Calculated properties

## O3 Y2 in #167, biaxially strained by +0.75% in the (0001) plane
DFT-PBE results
cell parameter a: 5.847 Å
lattice parameter c: 15.08 Å
volumetric mass density: 5.040 g/cm3
average nearest-neighbor distance: 2.255 Å
min. O–1NN distance: 2.255 Å
distance from oxygen to the furthest atom in its first coordination sphere: 2.369 Å
measured: unstrained O3 Y2 (bcc, Ia-3): density = 5.03 g/cm³

## ZrNbRu2Si2 in Pm, +1% biaxial strain in the (010) plane
DFT-r2SCAN results
cell parameter a: 6.614 Å
cell length b: 3.708 Å
lattice parameter c: 11.29 Å
volumetric mass density: 7.958 g/cm3
average nearest-neighbor distance: 2.544 Å
min. Si–1NN distance: 2.404 Å

## O1 Sn1 in #31
PBE+D3(BJ) results
cell parameter a: 3.351 Å
cell length b: 5.722 Å
lattice parameter c: 3.867 Å
volumetric mass density: 6.034 g/cm3
average nearest-neighbor distance: 2.153 Å
min. O–1NN distance: 2.153 Å
measured: O1 Sn1 (tetragonal, P4/nmm): density = 6.446 g/cm³ (273 K)

## Al1 Au1 Ir1 Ru1 in #47, at p = 9 GPa
DFT-PBEsol results
cell parameter a: 3.585 Å
cell length b: 3.926 Å
lattice parameter c: 3.961 Å
volumetric mass density: 15.40 g/cm3
average nearest-neighbor distance: 2.658 Å